[VOF5]³⁻(aq), octahedral, doublet by B3LYP-D4/C-PCM with no outer waters -> maximum harmonic frequency ω_max 896 1/cm
amorphous In-Ga-Zn oxide (In:Ga:Zn = 1:1:2), O atom (bonded to 1 In and 3 Zn; 3.20 Å from the defect) at interstitial H (charge -1; as a hydroxyl; nearest metals Zn at 2.3 Å, Zn at 2.3 Å, Ga at 2.5 Å, Ga at 2.8 Å and In at 3.0 Å) by r2SCAN (remark: such values missed their lab check; a learned potential made the glass; metals trap two of the electrons, and in HSE06 such forms are almost never as stable as charge +1) -> nuclear quadrupole coupling constant C_Q of ¹⁷O -1.67 MHz, electric-field-gradient (EFG) asymmetry η 0.81
gallium mononitride (GaN), platinum at the gallium position by r2SCAN with HSE06 band edges (remark: a charge may not be stable) -> q_max (stable charge states) 3 e, lowest stable defect charge state -2 e
gaseous OsOCl, name: chlorooxoosmium by binary-encounter-Bethe (BEB) theory on Hartree-Fock orbitals with an ωB97M-V threshold (remark: not checked against measurements; Hartree-Fock's electronic state may differ from DFT's) -> total cross section for ionization by electron impact at 70 eV 8.86 Å², total cross section for ionization by electron impact at 100 eV 8.77 Å², total cross section for ionization by electron impact at 200 eV 7.18 Å², total cross section for ionization by electron impact at 500 eV 4.33 Å², total cross section for ionization by electron impact at 1000 eV 2.66 Å²
amorphous oxide with a metal composition of In:Ga:Zn = 1:3:6, O atom (neighbours Ga at 1.85 Å (which has 4 O), Zn at 1.93 Å (4 O), Zn at 1.96 Å (4 O); 2.81 Å from the defect) at interstitial H (charge -1; as H on metal; nearest metals Ga at 1.6 Å, Ga at 2.3 Å, Zn at 2.6 Å, Zn at 3.1 Å and Zn at 3.3 Å) by HSE06 ΔSCF on r2SCAN geometries (remark: not checked against measurements; a learned potential made the glass; usually not the lowest form at this charge; without the cell's charged background, about 0.2 eV higher per unit of positive charge) -> O 1s chemical shift in binding energy, referenced to the average of all O sites in the defect-free film -0.14 eV
few-layer WS2 (N = 4, stacking order AbA BcB AbA BcB), sites lettered from the bottom, anions in capitals, in an applied vertical field D/ε0, positive upward, atoms held fixed, steps are vacuum above minus below, without the applied field's own drop by LDA (remark: not checked against measurements) -> electrostatic potential difference at 2 V/nm (above minus below, excluding the applied field's own drop) 4041.5 mV
gas-phase reaction Ru(EtCp)2 + H2O → Ru(EtCp)(OH) + EtCpH by transition-state theory on r2SCAN-D4//PBE0-D3(BJ) (remark: not checked against measurements; the saddle lies below the separated products; the barrier from the reactants' complex may be much higher) -> decadic logarithm of the rate per molecule (s⁻¹) at T = 200 °C with 100 Pa of the co-reactant -17.5, decadic logarithm of the rate per molecule (s⁻¹) at T = 300 °C with 100 Pa of the co-reactant -12.7, decadic logarithm of the rate per molecule (s⁻¹) at T = 400 °C with 100 Pa of the co-reactant -10.2
the gas-phase dissociation GeCl2(C2H4) → GeCl2 + C2H4 by r2SCAN-D4//ωB97X-D3(BJ) (remark: not checked against measurements) -> D_0 0.29 eV
the reaction SiH2I* → SiHI* + H* on Si-terminated CoSi2(111) by r2SCAN+rVV10//rev-vdW-DF2 (remark: the same calculation in rev-vdW-DF2 missed its lab check) -> activation energy from the adsorbed reactant 0.10 eV
aqueous cleavage of the Si-As bond of SiH2(OH)-AsH2 (a cluster model of arsenic-doped silicon) by HF2⁻, 3 further explicit waters, etchant at 1 mol/L, associative path by LC-ωPBE-D3(BJ)/SMD//B3LYP-D4 (remark: this method missed its lab check) -> ΔG‡ at 25 °C (maximum rise in G from the reactants or any prior minimum) 46.9 kJ/mol, log10(k_Eyring/s⁻¹) per bond at 25 °C with 1 mol/L etchant 4.6
amorphous oxide with a metal composition of In:Ga:Zn = 2:1:1, In atom (bonded to 5 O at 2.04 to 2.27 Å), defect-free, quenched sample 6 by r2SCAN (remark: such values missed their lab check, which had only other elements; a learned potential made the glass) -> C_Q(¹¹⁵In) 198 MHz, electric-field-gradient (EFG) asymmetry η 0.11
gaseous MoCp2Me2, name: bis(cyclopentadienyl)dimethylmolybdenum by ωB97M-V//ωB97X-D3(BJ) -> Mo 4d AO contribution to the excess-electron MO (optimized anion) 68 %, C 2p AO contribution to the excess-electron MO (optimized anion) 25 %, √⟨r²⟩ of the excess-electron orbital at the anion's equilibrium structure 1.9 angstrom
Si substituting for W at the coincidence interface of tetragonal WSi2(110) with Ti-terminated TiN(111), one antisite atom per 0.71 nm², matched at 4:9 surface cells, rotated by 0.2°, TiN strained by 1.2% and 0.4% by r2SCAN (remark: not checked against measurements; an idealized interface, with no sites tried inside the TiN; the conductor would break within itself first) -> free-surface segregation energy from a substitutional site in bulk WSi2 (negative if bound) (antisite atom on the TiN fracture surface) -4.82 eV
N2O adsorbate on Ru(0001) by r2SCAN+rVV10//rev-vdW-DF2 (remark: the same calculation in rev-vdW-DF2 missed its lab check on binding energies; some starts fell apart, so it may be short-lived) -> harmonic-oscillator adsorption free energy at 10 Pa, 200 °C -0.29 eV, harmonic-oscillator adsorption free energy at 10 Pa, 300 °C -0.03 eV, harmonic-oscillator adsorption free energy at 10 Pa, 400 °C 0.22 eV
tetragonal P42/nmc phase of Hf0.5Zr0.5O2 with 1.56% of the O sublattice left vacant without charge compensation, stress-free, one quasi-random Hf16Zr16O63 cell by HSE06 (remark: not checked against measurements) -> calculated energy gap (counting any defect levels) 2.30 eV
Si dangling bond back-bonded to two N and one O near the Si4O5N2/Si(001) interface, 1.9 Å into the amorphous Si4O5N2 from interface 1, total charge 0, reaction: Si-H → bare Si + H on a nearby anion by r2SCAN + harmonic transition-state theory (remark: one path at one site in one model; only H's modes are counted; no tunnelling; not checked against measurements) -> kf,H/kf,D at 125 °C 2.4, kf,H/kf,D at 400 °C 1.8, reverse H/D kinetic isotope effect at 125 °C 4.1, reverse H/D kinetic isotope effect at 400 °C 2.5